Simulation summary

With r2SCAN, we obtain for the (0001) surface of Sc2Ta2C3 (space group R-3m) a work function of 3.76 eV.